According to r²SCAN+rVV10, the reaction Hf(NMe2)4 → C8H23HfN4* + H* (by C-H scission; Hf(NMe2)4 = tetrakis(dimethylamido)hafnium) at a full inhibitor layer of pivalic acid (bound by tBuCOOH → C5H9O2* + ½ H2; 3.4 per nm²), less one molecule per cell, on bare Cu(111) surface (1.48 nm² periodic slab model) (remark: the inhibitors move aside, over an unknown barrier) has a Bader charge of the reacting Cu atom at the transition state of 0.09 e, a Bader charge of the reacting C atom at the transition state of 0.55 e and a Bader charge of the reacting H atom at the transition state of -0.23 e.